{"compound": "InGaZnO₄ (amorphous, low density, 5.53 g/cm³)", "system": "In atom (bonded to 4 O and 1 H; to 6 O without the defect; 1.82 Å from the defect) at an O vacancy holding one H (charge +1; as H on metal; the missing O was bonded to 3 In and 1 Zn; nearest metals In at 1.8 Å, In at 2.5 Å, In at 2.8 Å, In at 2.9 Å and Zn at 3.0 Å)", "method": "DFT-r2SCAN", "remark": "such values missed their lab check, which had only other elements; a learned potential made the glass", "¹¹⁵In C_Q [MHz]": 205, "quadrupole asymmetry parameter η": 0.55}
{"compound": "non-crystalline In–Ga–Zn oxide with [In]:[Ga]:[Zn] = 1:3:2", "system": "In atom (bonded to 6 O; 3.35 Å from the defect) at interstitial H (charge -1; as a hydroxyl; nearest metals Zn at 2.6 Å, Ga at 2.6 Å, Ga at 2.7 Å, In at 3.3 Å and In at 3.3 Å)", "method": "LAK on r²SCAN geometries", "remark": "such values missed their lab check, which had only other elements; a learned potential made the glass; metals trap two of the electrons, and in HSE06 such forms are almost never as stable as charge +1", "¹¹⁵In C_Q [MHz]": 301}
{"compound": "a-InGaO (In:Ga = 2:1)", "system": "In atom (bonded to 5 O at 2.05 to 2.39 Å), defect-free quenched configuration #2", "method": "LAK on r²SCAN geometries", "remark": "such values missed their lab check, which had only other elements; a learned potential made the glass; the sign means little, as η is near 1", "¹¹⁵In C_Q [MHz]": -268}
{"compound": "a-InZnO (In:Zn = 5:1)", "system": "In atom (bonded to 5 O; 3.27 Å from the defect) at interstitial H (charge +1; as a hydroxyl; nearest metals In at 2.5 Å, In at 2.6 Å, In at 2.7 Å, In at 2.9 Å and In at 3.0 Å)", "method": "LAK on r²SCAN geometries", "remark": "such values missed their lab check, which had only other elements; a learned potential made the glass", "¹¹⁵In C_Q [MHz]": 360}
{"compound": "a-InZnO (In:Zn = 1:1)", "system": "In atom (bonded to 5 O; 2.73 Å from the defect) at interstitial H (charge -1; as a hydroxyl; nearest metals In at 2.6 Å, In at 2.6 Å, Zn at 2.7 Å, In at 2.7 Å and Zn at 2.7 Å)", "method": "HSE06 on r²SCAN geometries", "remark": "such values missed their lab check, which had only other elements; a learned potential made the glass; the structure isn't a minimum in HSE06; it may ionize in a larger cell; metals trap two of the electrons, and in HSE06 such forms are almost never as stable as charge +1; includes a lasting rearrangement of the glass", "¹¹⁵In C_Q [MHz]": 392}
{"compound": "non-crystalline In–Ga–Zn oxide with [In]:[Ga]:[Zn] = 4:1:1", "system": "In atom (with a share of the trapped electrons; neighbours O at 2.17, 2.24, 2.39 and 2.42 Å; nearest metal In at 3.04 Å; 3.83 Å from the defect) at interstitial H (charge -1; as a hydroxyl; nearest metals Ga at 2.4 Å, In at 2.6 Å, In at 2.7 Å, In at 2.8 Å and In at 3.2 Å)", "method": "LAK on r²SCAN geometries", "remark": "such values missed their lab check, which had only other elements; a learned potential made the glass; metals trap two of the electrons, and in HSE06 such forms are almost never as stable as charge +1; includes a lasting rearrangement of the glass; the sign means little, as η is near 1", "¹¹⁵In C_Q [MHz]": 230, "quadrupole asymmetry parameter η": 0.95}
{"compound": "non-crystalline In–Ga–Zn oxide with [In]:[Ga]:[Zn] = 4:2:3", "system": "In atom (bonded to 4 O and 1 H; to 4 O without the defect; 2.01 Å from the defect) at interstitial H (charge -1; as H on metal; nearest metals Zn at 1.7 Å, In at 2.0 Å, Zn at 2.4 Å, Ga at 3.2 Å and In at 3.2 Å)", "method": "LAK on r²SCAN geometries", "remark": "such values missed their lab check, which had only other elements; a learned potential made the glass; usually not the lowest form at this charge", "¹¹⁵In C_Q [MHz]": -338}
{"compound": "non-crystalline In–Ga–Zn oxide with [In]:[Ga]:[Zn] = 3:1:2", "system": "In atom (bonded to 4 O at 1.99 to 2.05 Å), defect-free quenched configuration #5", "method": "LAK on r²SCAN geometries", "remark": "such values missed their lab check, which had only other elements; a learned potential made the glass", "¹¹⁵In C_Q [MHz]": 144}
{"compound": "amorphous In-Ga oxide (In:Ga = 1:1)", "system": "In atom (bonded to 5 O; 2.65 Å from the defect) at an O vacancy holding two H (charge 0; as two H on metals; the missing O was bonded to 1 In and 2 Ga; nearest metals Ga at 1.9 Å, Ga at 2.0 Å, In at 2.2 Å, In at 3.5 Å and Ga at 3.7 Å)", "method": "HSE06 on r²SCAN geometries", "remark": "such values missed their lab check, which had only other elements; a learned potential made the glass; the sign means little, as η is near 1", "¹¹⁵In C_Q [MHz]": 310}
{"compound": "amorphous In-Ga-Zn oxide (In:Ga:Zn = 3:1:1)", "system": "In atom (bonded to 6 O; 3.62 Å from the defect) at an O vacancy holding two H (charge +2; as one H on metal and a hydroxyl; the missing O was bonded to 3 In and 1 Ga; nearest metals Ga at 1.7 Å, In at 2.3 Å, In at 2.6 Å, In at 2.9 Å and In at 3.3 Å)", "method": "DFT-r2SCAN", "remark": "such values missed their lab check, which had only other elements; a learned potential made the glass", "¹¹⁵In C_Q [MHz]": -144, "quadrupole asymmetry parameter η": 0.35}
{"compound": "a-InZnO (In:Zn = 1:2)", "system": "In atom (bonded to 5 O and 1 H; to 6 O without the defect; 2.16 Å from the defect) at an O vacancy holding one H (charge +1; as H on metal; the missing O was bonded to 2 In and 2 Zn; nearest metals Zn at 1.9 Å, In at 2.1 Å, In at 2.3 Å, Zn at 2.9 Å and Zn at 3.5 Å)", "method": "DFT-r2SCAN", "remark": "such values missed their lab check, which had only other elements; a learned potential made the glass", "¹¹⁵In C_Q [MHz]": 101, "quadrupole asymmetry parameter η": 0.47}
{"compound": "non-crystalline In–Ga–Zn oxide with [In]:[Ga]:[Zn] = 3:2:1", "system": "In atom (neighbours O at 2.06, 2.07, 2.10 and 2.15 Å; H at 1.87 Å; nearest metal In at 3.32 Å; 1.87 Å from the defect) at an O vacancy holding one H (charge -1; as H on metal; the missing O was bonded to 3 In and 1 Ga; nearest metals Ga at 1.6 Å, In at 1.7 Å, In at 2.3 Å, In at 2.5 Å and Ga at 3.7 Å)", "method": "LAK on r²SCAN geometries", "remark": "such values missed their lab check, which had only other elements; a learned potential made the glass; it may ionize in a larger cell; metals trap two of the electrons, and in HSE06 such forms are almost never as stable as charge +1", "¹¹⁵In C_Q [MHz]": 111, "quadrupole asymmetry parameter η": 0.73}
{"compound": "non-crystalline In–Ga–Zn oxide with [In]:[Ga]:[Zn] = 2:2:1", "system": "In atom (bonded to 6 O at 2.06 to 2.61 Å), defect-free quenched configuration #6", "method": "LAK on r²SCAN geometries", "remark": "such values missed their lab check, which had only other elements; a learned potential made the glass", "¹¹⁵In C_Q [MHz]": 296}
{"compound": "a-InZnO (In:Zn = 2:1)", "system": "In atom (bonded to 5 O at 2.01 to 2.27 Å), defect-free quenched configuration #1", "method": "DFT-r2SCAN", "remark": "such values missed their lab check, which had only other elements; a learned potential made the glass", "¹¹⁵In C_Q [MHz]": -258, "quadrupole asymmetry parameter η": 0.51}
{"compound": "non-crystalline In–Ga–Zn oxide with [In]:[Ga]:[Zn] = 10:1:1", "system": "In atom (bonded to 6 O at 2.04 to 2.52 Å), defect-free quenched configuration #3", "method": "HSE06 on r²SCAN geometries", "remark": "such values missed their lab check, which had only other elements; a learned potential made the glass", "¹¹⁵In C_Q [MHz]": -357}
{"compound": "amorphous In-Zn oxide (In:Zn = 1:3)", "system": "In atom (bonded to 6 O; 2.98 Å from the defect) at interstitial H (charge -1; as a hydroxyl; nearest metals Zn at 2.2 Å, In at 2.4 Å, Zn at 2.5 Å, In at 2.6 Å and Zn at 2.6 Å)", "method": "HSE06 on r²SCAN geometries", "remark": "such values missed their lab check, which had only other elements; a learned potential made the glass; it may ionize in a larger cell; metals trap two of the electrons, and in HSE06 such forms are almost never as stable as charge +1; includes a lasting rearrangement of the glass; the sign means little, as η is near 1", "¹¹⁵In C_Q [MHz]": -82}
{"compound": "non-crystalline In–Ga–Zn oxide with [In]:[Ga]:[Zn] = 2:1:2", "system": "In atom (bonded to 6 O at 2.08 to 2.40 Å), defect-free quenched configuration #2", "method": "HSE06 on r²SCAN geometries", "remark": "such values missed their lab check, which had only other elements; a learned potential made the glass", "¹¹⁵In C_Q [MHz]": 267}
{"compound": "non-crystalline In–Ga–Zn oxide with [In]:[Ga]:[Zn] = 1:2:1", "system": "In atom (bonded to 7 O; to 6 O without the defect; 2.63 Å from the defect) at interstitial H (charge -1; as a hydroxyl; nearest metals Ga at 2.5 Å, Ga at 2.6 Å, Ga at 2.6 Å, Ga at 2.6 Å and In at 2.6 Å)", "method": "LAK on r²SCAN geometries", "remark": "such values missed their lab check, which had only other elements; a learned potential made the glass; metals trap two of the electrons, and in HSE06 such forms are almost never as stable as charge +1", "¹¹⁵In C_Q [MHz]": 238}
{"compound": "non-crystalline In–Ga–Zn oxide with [In]:[Ga]:[Zn] = 5:1:6", "system": "In atom (bonded to 4 O; to 6 O without the defect; 2.52 Å from the defect) at interstitial H (charge -1; as a hydroxyl; nearest metals Zn at 2.4 Å, Zn at 2.5 Å, In at 2.5 Å, Zn at 2.5 Å and In at 2.9 Å)", "method": "DFT-r2SCAN", "remark": "such values missed their lab check, which had only other elements; a learned potential made the glass; metals trap two of the electrons, and in HSE06 such forms are almost never as stable as charge +1; includes a lasting rearrangement of the glass", "¹¹⁵In C_Q [MHz]": 213, "quadrupole asymmetry parameter η": 0.37}
{"compound": "non-crystalline In–Ga–Zn oxide with [In]:[Ga]:[Zn] = 5:1:3", "system": "In atom (bonded to 5 O at 2.10 to 2.17 Å), defect-free quenched configuration #2", "method": "r²SCAN with semicore states", "remark": "such values missed their lab check, which had only other elements; a learned potential made the glass", "¹¹⁵In C_Q [MHz]": 314}
{"compound": "non-crystalline In–Ga–Zn oxide with [In]:[Ga]:[Zn] = 2:1:1", "system": "In atom (bonded to 6 O at 2.05 to 2.56 Å), defect-free quenched configuration #2", "method": "LAK on r²SCAN geometries", "remark": "such values missed their lab check, which had only other elements; a learned potential made the glass", "¹¹⁵In C_Q [MHz]": 272}
{"compound": "a-InGaO (In:Ga = 3:1)", "system": "In atom (bonded to 6 O; 3.96 Å from the defect) at an O vacancy (charge +2; the missing O was bonded to 2 In and 1 Ga; nearest metals In at 2.1 Å, Ga at 2.4 Å, In at 2.8 Å, In at 3.1 Å and In at 3.5 Å)", "method": "HSE06 on r²SCAN geometries", "remark": "such values missed their lab check, which had only other elements; a learned potential made the glass; includes a lasting rearrangement of the glass", "¹¹⁵In C_Q [MHz]": -158}